DFT results

NaTl-type ZnLi, (1 1 1)-oriented surface, 10.7 Å film
functional: PBE+D3(BJ)
remark: doubtful: it includes the strain energy of another functional's geometry
surface energy per unit area: 1.1 J/m²

Fe4Ni [I4/m], (110) surface, 8.9 Å film
functional: DFT-r2SCAN
remark: doubtful: it includes the strain energy of another functional's geometry
surface energy per unit area: 2.7 J/m²

rhombohedral CdIr₄ [R3̄m], (101̄1)-oriented surface, 4.7 Å film
functional: DFT-PBEsol
surface energy per unit area: 2.4 J/m²

akimotoite (MgSiO3) [R-3], (0001) surface, 9.1 Å film
functional: PBEsol+D3
remark: doubtful: it includes the strain energy of another functional's geometry
surface energy per unit area: 1.7 J/m²

rhombohedral SiC [R3m], (112̄0)-oriented surface, 6.2 Å film
functional: Tersoff (force field)
surface energy per unit area: 2.3 J/m²
lab value: SiC (phase not stated): mean surface energy 2.8 J/m² (ceramic)

VWSi4 [Cmmm], (010) surface, 11.7 Å film
functional: DFT-r2SCAN
surface energy per unit area: 2.4 J/m²

GeSc2Se2Te2 [Imm2], (100) surface, 8.5 Å film
functional: DFT-PBE
surface energy per unit area: 0.2 J/m²

NaTl-type CdLi [Fd3̄m], (1 1 1)-oriented surface, 7.6 Å film
functional: DFT-PBEsol
surface energy per unit area: 1.2 J/m²

orthorhombic ordered In₀.₆Al₀.₄As [Imm2], (1 0 0)-oriented surface, 8.4 Å film
functional: DFT-PBEsol
surface energy per unit area: 0.6 J/m²

rhombohedral BiPt₂Y₂Sb [R3m], (112̄0)-oriented surface, 4.7 Å film
functional: PET-OMat-S (machine-learned potential)
surface energy per unit area: 1.0 J/m²

trigonal Cd₂MgO₃ [P3̄m1], (101̄0)-oriented surface, 8.4 Å film
functional: DFT (LDA)
remark: doubtful: it includes the strain energy of another functional's geometry
surface energy per unit area: 2.0 J/m²

monoclinic Al₅In₂ [C2/m], (1 0 0)-oriented surface, 8.9 Å film
functional: DFT-PBEsol
remark: doubtful: it includes the strain energy of another functional's geometry
surface energy per unit area: 0.9 J/m²

rock-salt TaC [Fm-3m], (001) surface, 11.2 Å film
functional: DFT-PBE
remark: doubtful: it includes the strain energy of another functional's geometry
surface energy per unit area: 1.5 J/m²
lab value: TaC (phase not stated): mean surface energy 1.29 J/m² (1373 K)

orthorhombic PtSi [Pnma], (1 0 0)-oriented surface, 11.2 Å film
functional: DFT-PBE
remark: doubtful: it includes the strain energy of another functional's geometry
surface energy per unit area: 1.4 J/m²

tetragonal NbTaTiC₃ [I4mm], (1 1 0)-oriented surface, 4.4 Å film
functional: DFT-PBEsol
surface energy per unit area: 2.0 J/m²

bcc W, (1 1 0)-oriented surface, 6.7 Å film
functional: SevenNet-0 (machine-learned potential)
surface energy per unit area: 4.1 J/m²
lab value: W (Im-3m): mean surface energy 3 J/m²